With r2SCAN, we obtain for inverse Heusler Mn2NiAl a largest atomic moment of 3.64 μB, a magnetisation of 0.14 T, a size of the spin polarisation at Fermi level of 10 % and a lead of parallel spins over the best other order of -166 meV per magnetic atom.
Calculations on Sr2Ca3V3O13 in P1 with r2SCAN+rVV10 yield a formation energy of -3.1 eV per atom.
Calculations on HoZnPO in P4/nmm, no. 129 with r2SCAN (remark: 4f moments left out) yield a net magnetic moment of 0.0 μB per atom.
Calculations on the (011) surface of DyAl3C3 in Pnma with r2SCAN+rVV10 yield a surface energy of 1.9 J/m².
With r2SCAN, we obtain for Ta4BC3 in Cmcm, no. 63 a density of 14.31 g/cm³, an energy above competing phases of 9 meV/atom, a cohesive energy of 8.34 eV/atom and a states at Fermi level of 0.26 per eV per atom.
With PBE0, we obtain for MgAl28O42 in P3 a volume of 9 Å³ per atom.
Calculations on the (001) facet of Hf2S3 in Fddd, no. 70 (sites: 1) with RPA, on RPBE's structures yield an adsorption energy of H in the RPA of -0.14 eV.
Calculations on C54 TiGe2 in Fddd, no. 70 with r2SCAN yield a shear modulus of 92 GPa and a Young's modulus of 221 GPa.
With an optimally tuned hybrid (PBE-based, with a spin-orbit correction), we obtain for AgHg2GaS4 in I-42m, no. 121 a calculated excess of the least direct gap over the band gap, by the optimally tuned hybrid of 0.00 eV.
Calculations on the (10-10) surface of Lu2ReSi3 in P63/mmc with r2SCAN yield a work function of 3.1 eV.
Calculations on Mg2OSe in Pmmn, no. 59 with r2SCAN yield a net magnetic moment of 0.0 μB per atom.
With the Bethe-Salpeter equation (on r2SCAN's bands, from G0W0's gap), we obtain for Be6BCl3F12 in R3m, no. 160 (gap: G0W0) a calculated photon energy of the first bright exciton (counted from G0W0's gap) of 6.89 eV.